Simulation summary

- monoclinic hafnia, B atom occupying a Hf lattice site, total spin moment of 1 μB in the 0 charge state and 0 μB in the -1 charge state: HSE (remark: it has rearranged away from the named sites; the host also self-traps holes; such energies were too low in their lab check) vertical photoionization energy (hole release from charge 0) 2.38 eV